DFT results

At the HSEsol level, the (11-20) surface of MgSc4AgZn2 in R-3m (7.2 Å film) shows a theoretical band gap of 0.00 eV.
At the r2SCAN meta-GGA level, HfAu5Zn4 in P4/mmm shows a density ρ of 14.49 g/cm³, a mean nearest-neighbour distance of 2.750 angstrom and a mean Hf–neighbor distance (14 nearest neighbors) of 3.061 angstrom.
According to DFT (PBEsol), In substituting for Ge (4-fold site) in Sr2Pt4AlGe3 in P-4m2 (1 in 12) has an energy of substitution of 0.42 eV.
According to rVV10, Sb at the S position (Sb_S) in sulphur trioxide (SO3) in P2_1/c, No. 14 (12.5% Sb-doped) has a theoretical largest eigenvalue gap in the neighborhood of the Fermi level of 2.353 eV and a theoretical highest occupied to lowest unoccupied eigenvalue gap of 0.127 eV.
At the DFT (PBEsol) level, CsAsH(010) in C2/m, No. 12 (slab thickness = 11.3 Å) shows a surface energy per unit area of 0.36 J/m².
According to optB88-vdW, barium nickelate (BaNiO3) in P6_3mc, No. 186 (remark: doubtful: it includes the strain energy of another functional's geometry) has an E_f of -2.01 eV per atom.
According to r2SCAN meta-GGA, In at the Al position (In_Al) (next to 2 P and 2 Sb) in Ga4Al2P3Sb3 in Cm, No. 8 (1/6 substitution) has an energy of substitution of 0.31 eV.
According to BLYP, VIr3(0001) in P6_3/mmc, No. 194 (slab thickness = 6.5 Å) (remark: doubtful: it includes the strain energy of another functional's geometry) has a surface energy per unit area of 2.10 J/m².
According to DFT (PBEsol), a (100)-oriented film of YRh2B2C (~8 Å thick, outermost Rh replaced by Ir) has a mean nearest-neighbour distance of 1.882 angstrom, a geometric thickness (center to center of the outermost atoms) of 5.703 angstrom and a distance from a substituted site to the nearest host atom in the film of 2.131 angstrom.
At the DFT (PBEsol) level, Pb substituting for Mn (4-fold site) in YMn7O12 in Im-3 (1 in 14) (remark: not the ground state; doubtful) shows a total magnetic moment per cell of 50.29 μ_B.
According to LDA+U, CsZnAs(010) in C2/m, No. 12 (slab thickness = 4.2 Å) has an IP of 3.26 eV.
At the r2SCAN+rVV10 level, cubic magnesium silicide(111) (slab thickness = 14.6 Å) shows a theoretical band gap of 0.68 eV. Experiment gives bulk Mg2Si (cubic, Fm-3m) a band gap of 0.77 eV.
According to PBEsol+U, a neutral F vacancy (site 1 of 3) in Mn3ZnF8 in C222 (36-atom cell) (remark: not the ground state) has a total magnetic moment per cell of 44 μ_B and a largest on-site spin moment of 4.721 μ_B.
According to vdW-DF2, NiCuSn2 in Pmma, No. 51 has an electronic density of states near the Fermi level (within about 0.4 eV) of 0.485 states/eV per atom.
According to DFT (PBEsol), the (100) surface of SmCoSb2 in P4/nmm (8.6 Å film) has a mean nearest-neighbour distance of 2.675 angstrom, a distance between the top and bottom atomic planes of the slab of 6.655 angstrom and a shortest nearest-neighbor distance of 2.411 angstrom.
At the PBEsol+DMFT level, a (100)-oriented film of Pt3Ni (~8 Å thick, outermost Ni replaced by V) shows a theoretical band gap of 0.00 eV.
According to HSE06 hybrid DFT, Li at the Ca position (Li_Ca) (6-fold site) in Ca5Ir3O12 in P-62m, No. 189 (1/10 substitution) has an electronic density of states near the Fermi level (within about 0.4 eV) of 0.280 states/eV per atom.
According to DFT (PBEsol), Y3ScAg2(101) in P4/mmm, No. 123 (slab thickness = 10.2 Å) has a surface energy per unit area of 1.26 J/m².
At the BEEF-vdW level, Pd2P in Fm-3m (remark: doubtful: it includes the strain energy of another functional's geometry) shows an E_f of -0.34 eV per atom.
At the PET-OMat-S (machine-learned potential) level, Mo10B5C in F222, No. 22 (distant dopant pair) (remark: doubtful: the cell, or its vacuum, may be too small for this result) shows an E_int of the pair (< 0 for attraction) of -0.037 eV.
At the r2SCAN meta-GGA level, Sc2FeAl4Ge2(100) in I4/mmm, No. 139 (slab thickness = 6.0 Å) shows a theoretical band gap of 0.00 eV.
At the DFT (PBEsol) level, a neutral vacancy on the Si sublattice (V_Si) (next to 1 Ge and 3 Sn) in ordered Si0.5Ge0.125Sn0.375 in R3, No. 146 (32-atom simulation cell) shows an electronic density of states near the Fermi level (within about 0.4 eV) of 0.333 states/eV per atom.
According to DD-r2SCANH, Zn at the Ga position (Zn_Ga) in barium gallate (BaGa2O4) in Ama2, No. 40 (1/12 substitution) has a theoretical largest eigenvalue gap in the neighborhood of the Fermi level of 3.578 eV, a theoretical highest occupied to lowest unoccupied eigenvalue gap of 2.432 eV, a total magnetic moment per cell of 1 μ_B and a largest on-site spin moment of 0.618 μ_B.
According to DFT (PBEsol), Y4RuNi3(110) in P4/mmm, No. 123 (slab thickness = 4.7 Å) has a work function of 3.08 eV.
At the MACE-MPA-0 (machine-learned potential) level, Cr5Ge3C in P6_3/mcm, No. 193 shows an E_f of -0.06 eV per atom.
At the HSE06 hybrid DFT level, a neutral vacancy on the B sublattice (V_B) (site 3 of 3) in TiTaB3 in Cmcm, No. 63 (50-atom cell, μ_i = μ_i(pure element)) (remark: doubtful: it includes the strain energy of another functional's geometry) shows an energy of formation of 3.14 eV.
According to r2SCAN+SOC, the (110) surface of Ti4MoIr5 in P4/mmm (8.1 Å film) has a work function of 4.42 eV.
At the HSE06 hybrid DFT level, Se at the I position (Se_I) (5-fold site) in Cs3LaI6 in P4_2/m, No. 84 (1/24 substitution) shows a theoretical largest eigenvalue gap in the neighborhood of the Fermi level of 2.060 eV, a theoretical highest occupied to lowest unoccupied eigenvalue gap of 1.919 eV, a total magnetic moment per cell of 1 μ_B and a largest on-site spin moment of 0.668 μ_B.
According to HSE06 hybrid DFT, the (010) surface of Sc3RhCo2Ge3 in Amm2 (16.6 Å film) has a work function of 3.44 eV.
According to r2SCAN meta-GGA, the (010) surface of SrZnSn2 in P21/m (9.0 Å film) (remark: doubtful) has an electronic density of states near the Fermi level (within about 0.2 eV) of 0.309 states/eV per atom.
According to r2SCAN+D4, the (110) surface of MgCuP in F-43m (10.2 Å film) (remark: doubtful: it includes the strain energy of another functional's geometry) has a surface energy per unit area of 0.98 J/m².
According to r2SCAN+D3(BJ)+SOC, ZrTaW2C4(010) in P2_1/m, No. 11 (slab thickness = 4.7 Å) (remark: doubtful: it includes the strain energy of another functional's geometry) has a surface energy per unit area of 3.52 J/m².